{"compound": "reaction Ru(cymene)(chd)* → Ru(cyclo[CH2CHCHCHCHCH])(cymene)* + H* on Ru(10-15) precovered with 5.9 O per nm²", "system": "1.69 nm² cell, chd: 1,3-cyclohexadiene, cymene: p-cymene", "method": "optB88-vdW//rev-vdW-DF2", "remark": "the same calculation in rev-vdW-DF2 missed its lab check on clean surfaces' barriers; the barrier may be far too high, as the path may not begin at the reactant's lowest pose; the layer rearranges into a higher form than its reference, and a lower one may exist; the search may have missed a lower arrangement of the layer", "transition-state level on the energy profile, with the gas-phase reactant as zero [eV]": -2.60}
{"compound": "CH3CH2OH* → CH2CH2OH* + H* on Mo(110) precovered with 1.7 C6H6/nm²", "system": "1.75 nm² surface supercell", "method": "optB88-vdW//rev-vdW-DF2", "remark": "the same calculation in rev-vdW-DF2 missed its lab check on clean surfaces' barriers; any barrier to entering the layer is left out", "transition-state level on the energy profile, with the gas-phase reactant as zero [eV]": -0.05}
{"compound": "reaction Ir(MeCp)(chd)* → Ir(cyclo[CH2CHCHCHCHCH])(MeCp)* + H* on Ir(211) precovered with 5.5 H per nm²", "system": "1.82 nm² cell, chd: 1,3-cyclohexadiene", "method": "optB88-vdW//rev-vdW-DF2", "remark": "the same calculation in rev-vdW-DF2 missed its lab check on clean surfaces' barriers", "transition-state level on the energy profile, with the gas-phase reactant as zero [eV]": -2.86}